First-principles data

Q: What does DFT-r2SCAN give for F diffusion along the Σ11 (113)[1-10] symmetric tilt grain boundary in bcc W (remark: this method missed its lab check)?
A: The solute segregation energy from the preferred site in bulk tungsten (negative for binding) is -3.56 eV.